Calculated properties

| Crystal | Space group | Case | Functional | Remark | Result |
|---|---|---|---|---|---|
| heterostructure of SiO2 on 4H-SiC with (1-100) substrate orientation | - | O atom (bonded to 1 H at 1.04 Å, 1 C at 1.53 Å and 1 Si at 1.79 Å; bonded to the added H; 0.3 Å into the amorphous SiO2 from the interface) at interstitial H (charge +1; 0.5 Å into the amorphous SiO2 from the interface) in a stack | HSE06 ΔSCF | atoms' shifts narrowly missed their lab check; one small model of the interface | core-level O 1s binding-energy shift (relative to the same atom without the defect) 3.00 eV |
| the reaction Ru(EtCp)(dmpd)(g) + 28 H2O(g) → Ru(s) + 14 CO2(g) + 38 H2(g) | - | dmpd: 2,4-dimethylpentadienyl | optB88-vdW//rev-vdW-DF2 | this method missed its lab check, putting depositions too far uphill | electronic reaction energy 12.12 eV; reaction free energy with each gas at 1 bar (200 °C) -6.42 eV; reaction free energy with each gas at 1 bar (300 °C) -8.88 eV; reaction free energy with each gas at 1 bar (400 °C) -11.44 eV |
| Rh(111) (one adatom) | - | reaction Rh* + Hhfac(g) → Rh(hfac)(g) + 0.5 H2(g) at the added Rh atom (originally bonded to 3 Rh), 1.55 nm² surface cell | RPBE//r²SCAN+rVV10 | not checked against measurements; a structure isn't fully relaxed; another spin state is close in energy; its electronic state is in doubt; r2SCAN+rVV10's magnetism here may be an artefact | overall reaction energy per atom removed 1.97 eV |
| hydroxylated α-Al2O3(0001), with 15.3 bridging OH per nm² | - | Cl atom (bonded to In; accepting an H bond from O; one of 3 alike) of intact adsorbed InCl3, coverage 0.73 per nm² | PBEsol ΔSCF on r²SCAN+rVV10 geometries | its lab check passed, but had no case like this | core-level Cl 2p3/2 binding energy (from the vacuum level of the adsorbate-free surface, calibrated to one measured line) 202.50 eV |
| gaseous BOCl2⁺ | - | singlet, rearranged, cation of: dichlorooxoboron | ωB97X-D3(BJ) | - | Hirshfeld charge on the B atom 0.52 e; Hirshfeld charge on the O atom -0.11 e; least positive Hirshfeld charge on one Cl atom 0.27 e; most positive Hirshfeld charge on one Cl atom 0.33 e |
| MoO3 adsorbed on Mo(110) | - | - | detailed balance with unit sticking on optB88-vdW//rev-vdW-DF2 | the same calculation in rev-vdW-DF2 missed its lab check on binding energies; some starts fell apart, so it may be short-lived | log10 of the desorption rate constant in s⁻¹ (200 °C) -47.3; log10 of the desorption rate constant in s⁻¹ (300 °C) -35.9; log10 of the desorption rate constant in s⁻¹ (400 °C) -28.0 |
| monoclinic HfO2 | No. 14 | N_i-N_i complex, charge +1, spin 1/2, about C1 symmetry, nucleus: O with 3 Hf at 2.04 to 2.12 Å, 2.53 Å from the atom with the most spin | DD-PBE0 on HSE06 geometries | this charge is never the stable one | isotropic ¹⁷O hyperfine coupling a -9.98 MHz; axial ¹⁷O hyperfine coupling b (A∥ = a + 2b) -4.31 MHz; net spin on the atom (in its Voronoi cell) 0.025 electrons |
| bare bixbyite-type Sc2O3(111) | - | reaction Sc* + TiCl4(g) → [1 Ti in Sc's place, with 1 Cl adsorbed]* + ScCl3(g) at a top Sc atom (originally bonded to 5 O), 1.67 nm² surface cell | r²SCAN+rVV10 | not checked against measurements | reaction energy of the conversion -0.91 eV |
| gas-phase ion-pair formation e⁻ + WOCl4(SMe2) → WOCl4⁻ + Me2S⁺ + e⁻ | - | - | PBE0-D3(BJ)//ωB97X-D3(BJ) | not checked against measurements | thermochemical threshold energy at 0 K 5.62 eV |
| Al_i in amorphous Nb2O5 | - | defect charge +3, energetically preferred site of each cell, arithmetic mean over cells | DFT-r2SCAN | a learned potential made the glass | Bader charge of Al 2.59 e; net spin moment 0 μB |
| CuAu-ordered Ga0.5Al0.5As | No. 115 | Co_Al defect, ordered phase of the alloy | r²SCAN with HSE06 band edges | less sure for a partly filled d or f shell; a charge may not be stable; this method missed its lab check | transition level above valence band (+2/0) 0.00 eV; transition level below conduction band (+2/0) 1.85 eV |
| an isolated pair of neutral Rb and Tc atoms | - | lowest electronic state found, classical scattering by the repulsive part of the potential, by centre-of-mass energy | scalar-relativistic r²SCAN | not checked against measurements | momentum-transfer cross section (at 100 eV) 4.77 Å²; momentum-transfer cross section (at 300 eV) 3.04 Å²; momentum-transfer cross section (at 1000 eV) 1.66 Å²; momentum-transfer cross section (at 3000 eV) 0.862 Å² |
| the gas-phase oxidative addition Pt(CH2CHCH2)2 + Si2H6 → Pt(CH2CHCH2)2(SiH3)2 | - | - | PBE0-D3(BJ)//ωB97X-D3(BJ) | the same calculation in ωB97M-V missed its lab check on transition metals' reaction enthalpies | reaction enthalpy at 298 K -72.6 kJ/mol |
| low-density a-InGaZnO4 (ρ = 5.53 g/cm³) | - | Zn atom (neighbours O at 1.80, 1.82 and 2.12 Å; nearest metal Zn at 2.80 Å; 2.61 Å from the defect) at an O vacancy (charge +1; the missing O was bonded to 2 Ga and 2 Zn; nearest metals Zn at 1.8 Å, Ga at 2.1 Å, Ga at 2.4 Å, Zn at 2.6 Å and Ga at 3.1 Å) | LAK on r²SCAN geometries | not checked against measurements; a learned potential made the glass; the isotropic part lacks core polarization; this form is never the stable one in HSE06 | isotropic ⁶⁷Zn hyperfine coupling -8.0 MHz; principal ⁶⁷Zn hyperfine value (smallest in size) -7.4 MHz; principal ⁶⁷Zn hyperfine value (middle in size) -7.6 MHz; principal ⁶⁷Zn hyperfine value (largest in size) -9.1 MHz |
| gas-phase dissociative electron attachment e⁻ + Ti(OiPr)4 → Ti(OiPr)3⁻ + OiPr | - | - | r²SCAN-D4//ωB97X-D3(BJ) | not checked against measurements | thermochemical threshold energy at 0 K 4.19 eV |
| gas-phase dissociative electron attachment e⁻ + Mo(NtBu)2(OH) → Mo(NtBu)2⁻ + OH | - | - | r²SCAN-D4//ωB97X-D3(BJ) | not checked against measurements | thermochemical threshold energy at 0 K 3.52 eV |
| hydroxylated β-Ga2O3(010), with 5.8 terminal OH and 5.8 bridging OH per nm² | - | surface O atom (bonded to 2 Ga, and to Hf of the adsorbate; 1.8 Å below the adsorbate-free surface's top heavy atom) beside the adsorbed product of the step O-H* + HfCl4 → O-HfCl3* + HCl, coverage 0.73 per nm² | r²SCAN on r²SCAN+rVV10 geometries | the product may have lower forms | Bader charge of O (ground state) -1.28 e; Bader charge of O (with the core hole, counting its charge) -0.78 e |
| amorphous SiO2 with 4.1 OH per nm² | - | reaction O-H* + WF6 → O-WF5* + HF at a full inhibitor layer of (dimethylamino)trimethylsilane (bound by SiMe3(NMe2) + H* → SiC3H9* + C2H7N; 2.8 per nm²), less one molecule per cell,, 1.45 nm² cell | r²SCAN+rVV10 | one patch of a glass that a learned potential made; the slab has a lower form | Bader charge of the reacting O atom at the transition state -1.41 e; Bader charge of the reacting H atom at the transition state 0.70 e; Bader charge of the reacting W atom at the transition state 3.44 e; Bader charge of the reacting F atom at the transition state -0.69 e |
| *CH2OH → *CH2 + *OH on the Si-terminated (112) facet of tetragonal-phase MoSi2 | - | - | RPBE//rev-vdW-DF2 | - | activation barrier from the adsorbed reactant 1.11 eV |
| NaCl-type Al0.75Sc0.25N with Ga substituting 16.7% of the cations | - | no applied stress, one SQS realization with cell contents Al28Sc12Ga8N48 | DFT (LDA) | - | lattice constant a 4.164 Å |
| wurtzite CoO(0001) with 5.7 bridging OH per nm² (a model of cobalt's native oxide) | - | reaction [C2H3O2]* + HfCl4 → Cl* + [C2H3O2]HfCl3* at a full inhibitor layer of acetic acid (bound by AcOH + OH* → C2H3O2* + H2O; 5.7 per nm²), 1.40 nm² cell | r²SCAN+rVV10 | not checked against measurements; in the adsorbed product the ligand only bridges to the surface | reaction energy (from the separated reactants to the adsorbed products) -1.58 eV |
| amorphous In-Ga-Zn oxide (In:Ga:Zn = 3:1:2) | - | O atom (bonded to 1 In and 2 Zn; to 1 In and 4 Zn without the defect; 2.96 Å from the defect) at an O vacancy (charge +2; the missing O was bonded to 2 In, 1 Ga and 1 Zn; nearest metals In at 2.1 Å, In at 2.3 Å, Ga at 2.4 Å, Zn at 2.9 Å and Ga at 3.3 Å) | LAK on r²SCAN geometries | such values missed their lab check; a learned potential made the glass; includes a lasting rearrangement of the glass | quadrupole coupling C_Q of ¹⁷O 2.67 MHz |
| solution-phase reaction Si(NH2)(OSiH3)2(NHSiH3) + H3PO4 → SiH3(NH2) + Si(NH2)(OSiH3)2(OP(O)(OH)2) with water as the solvent | - | solutes in molecular (undissociated) form, 1 M in pure water, implicit solvation only | LC-ωPBE-D3(BJ)/SMD//B3LYP-D4 | checked against only a few measurements | Gibbs energy of reaction at 25 °C -40.3 kJ/mol |
| H/Si(110) (H-capped everywhere but the reacting site) | - | band of the Ge-H stretch of GeH bonded to Si (one mode per cell) at the reacting site after the step GeH3* → GeH* + H2(g) (at two bonded surface atoms (Si-GeH3 and Si-H)), cell area 1.3 nm² | r²SCAN+rVV10 | the product may have lower forms | harmonic wavenumber 1950 cm-1; anharmonic wavenumber (Morse estimate) 1875 cm-1; harmonic wavenumber with D in place of H 1388 cm-1 |
| β-Si3N4 | P63/m | Cd on Si's site, net spin 1 μB at charge +1 and 2 μB at charge 0 | DFT-HSE06 | the spin is unsure | mass-weighted displacement ΔQ between the charge states (+1/0) 4.44 amu^½ Å; largest displacement of an atom between the charge states (+1/0) 0.79 Å |
| the reaction CH3NHCH2* → CH3NHCH* + H* on Cu(111) | - | - | rev-vdW-DF2 | - | C-H distance in the transition state (breaking bond) 1.58 Å; magnitude of the transition state's imaginary frequency (rigid slab) 888 cm-1; net Bader charge on the adsorbate in the transition state -0.20 e; zero-point correction to the forward barrier -0.18 eV |
| amorphous InGaZnO_x (In/Ga/Zn molar ratio 1/2/1) | - | O atom (neighbours Ga at 1.86 Å (which has 3 O), Ga at 1.95 Å (4 O), In at 2.16 Å (5 O); 1.93 Å from the defect) at an O vacancy holding one H (charge 0; as H on metal; the missing O was bonded to 1 In, 1 Ga and 1 Zn; nearest metals In at 2.0 Å, Zn at 2.1 Å, Ga at 2.5 Å, Ga at 3.2 Å and Zn at 3.5 Å) | LAK on r²SCAN geometries | not checked against measurements; a learned potential made the glass; this form is never the stable one in HSE06 | isotropic ¹⁷O hyperfine coupling -31.5 MHz; principal ¹⁷O hyperfine value (smallest in size) -18.1 MHz; principal ¹⁷O hyperfine value (middle in size) -18.6 MHz; principal ¹⁷O hyperfine value (largest in size) -57.9 MHz |
| surface reaction N(CH3)2* + N2H4* ⟶ HN(CH3)2* + NH2NH* on the Hf/N-terminated HfN(100) slab | - | - | optB88-vdW//rev-vdW-DF2 | the same calculation in rev-vdW-DF2 missed its lab check; the program warned about an electronic state; a lower minimum lies just before the saddle; the top lies below the separated reactants or products | activation barrier from the separately adsorbed reactants -0.29 eV |
| Ba-doped SrTiO3 perovskite (1 Ba replacing Sr per 4 f.u.) | - | (001) film clamped to the lattice of SrVO3, space group Cmm2, pseudocubic axes a ≤ b | DFT-PBEsol | not checked against measurements; for one orientation of the dopants | lattice constant a 3.811 Å; lattice constant b 3.811 Å; lattice constant c 4.058 Å; volume per formula unit 58.93 Å³; mean bond angle at the anions that join octahedra 170.3 degrees |
| interstitial H in the near-interface region of a pseudomorphic Al0.25Ga0.75N/GaN(0001) heterostructure | - | 0.1 Å into the Al0.25Ga0.75N from interface 2, the N face, (000-1), of GaN against Al0.25Ga0.75N, bonded to 1 Ga + 1 N at charge +1, bonded to 1 Al + 2 Ga at charge -1 | DFT-HSE06 | one site in one model; a metastable level; this method missed its lab check | transition level above valence band of GaN (0/-1) 1.90 eV; transition level below conduction band of GaN (0/-1) 1.31 eV; transition level above valence band of Al0.25Ga0.75N (0/-1) 2.11 eV; transition level below conduction band of Al0.25Ga0.75N (0/-1) 1.60 eV |
| amorphous InZnO_x (In/Zn = 2/1) | - | O atom (bonded to 3 In and 1 Zn; to 2 In and 2 Zn without the defect; 2.85 Å from the defect) at an O vacancy holding two H (charge 0; as two H on metals; the missing O was bonded to 2 In and 2 Zn; nearest metals In at 2.1 Å, Zn at 2.2 Å, Zn at 2.3 Å, In at 2.3 Å and Zn at 3.3 Å) | DFT-r2SCAN | such values missed their lab check; a learned potential made the glass | quadrupole coupling C_Q of ¹⁷O 3.09 MHz; field-gradient asymmetry η 0.63 |
| TaSi2 | No. 180 | oxygen displaced off-center from the tantalum lattice site | r²SCAN + defect scattering theory | not checked against measurements | residual resistivity in the dilute limit (averaged over directions) 74.6 μΩ cm per at.%; residual resistivity in the dilute limit (along a) 85.5 μΩ cm per at.%; residual resistivity in the dilute limit (along c) 52.9 μΩ cm per at.% |